magnesium oxide (MgO) (space group Fm-3m, cubic), (F(O)–B(Mg)) defect complex, charge +1, spin 1/2, about Cs symmetry, nucleus: Mg with 6 O at 2.04 to 2.11 Å and 1 B at 2.54 Å, 2.54 Å from the atom with the most spin, mean of 2 alike
functional: DD-PBE0 on HSE06 geometries
²⁵Mg quadrupolar coupling constant CQ: -1.38 MHz
integrated spin magnetization in the atom's Voronoi volume: 0.005 electrons